Calculated properties

silicon (100)-(2×1) with a single hydrogen on each dimer atom, etch step F(g) → F (on its neighbour Si), with the surface's Si-Si parted (the first reaction of F• near the Si-Si back bond of (*Si)2(*SiH)SiF), 1.18 nm² surface cell; rev-vdW-DF2//r2SCAN+rVV10 (remark: not checked against measurements; its electronic state is in doubt); reaction energy (from the separated reactants to the product): -3.64 eV
MgO [Fm-3m], Pd on Mg's site, net spin 0 μB at charge +2 and 1 μB at charge +1; HISS; mass-weighted displacement ΔQ between the charge states (+2/+1): 1.49 amu^½ Å; largest displacement of an atom between the charge states (+2/+1): 0.21 Å